First-principles data

Compound	Space group	Functional	dE_g/dP [meV/GPa]	Calculated hydrostatic deformation potential of the gap (dE_g/dlnV) [eV]	Calculated dE_g^dir/d ln V [eV]	Hydrostatic bulk modulus [GPa]
C₁₄H₂₈CuN₂O₁₂S₂	P1̄	r2SCAN+rVV10	-105	1.85	1.85	17.6